Calculated properties

With HSE06@PBE, we obtain for a sheet of Bi3SbTe6 (+1% biaxial strain in its plane) an IP of 5.48 eV. With r²SCAN, we obtain for a two-dimensional (2D) nanosheet of SnCdO2 (remark: doubtful) an IP of 5.62 eV. Calculations on a two-dimensional (2D) nanosheet of WMoO6 (-2.4% uniaxial strain along a shortest lattice vector) with PW91 (remark: doubtful) yield an IP of 8.10 eV. With r²SCAN, we obtain for a two-dimensional (2D) nanosheet of IrRuCl6 (+2% uniaxial strain along a shortest lattice vector) an IP of 6.23 eV.